1. KNbO3/SrTiO3 interface, (001) orientation, at the in-plane lattice constant of SrTiO3: a dielectric-dependent hybrid+SOC valence-band edge of KNbO3 above that of SrTiO3 -0.245 eV, computed bandgap of KNbO3 2.98 eV, computed bandgap of SrTiO3 3.45 eV
2. AlxGa1−xSb (x = 0.3125)/In0.875Ga0.125As0.875Sb0.125 interface, (001) orientation, at the in-plane lattice constant of GaSb: HSE06+SOC conduction-band edge of In0.875Ga0.125As0.875Sb0.125 above that of Al0.3125Ga0.6875Sb -1.17 eV, valence-band edge of Al0.3125Ga0.6875Sb above that of In0.875Ga0.125As0.875Sb0.125 0.330 eV, computed bandgap of Al0.3125Ga0.6875Sb 0.984 eV, computed bandgap of In0.875Ga0.125As0.875Sb0.125 0.143 eV
3. Mn6GeSi (P4/mmm), (112) surface: DFT-r2SCAN electron work function 4.48 eV
4. film of BaMg2As2(0001) on CaCd2P2(0001): r2SCAN+rVV10 with HSE06 band edges valence-band edge of BaMg2As2 above that of CaCd2P2 -0.113 eV, conduction-band edge of BaMg2As2 above that of CaCd2P2 -0.158 eV